First-principles data

According to r²SCAN, LaAu4InAl2 in R-3m has a Re(ε) at 633 nm of 2.7 and an imaginary part of the dielectric constant at a wavelength of 633 nm of 26.

At the r²SCAN level, intermetallic ScW2Al4 in I4/mmm, #139 shows a Re(ε) at 633 nm of 0.85 and an imaginary part of the dielectric constant at a wavelength of 633 nm of 19.

At the r²SCAN level, intermetallic NiIr3 in C2/m, #12 shows a Re(ε) at 633 nm of -26 and an imaginary part of the dielectric constant at a wavelength of 633 nm of 37.

At the r²SCAN level, CuSrBaGeSi2 in Fmmm, #69 shows a Re(ε) at 633 nm of 9.4 and an imaginary part of the dielectric constant at a wavelength of 633 nm of 13.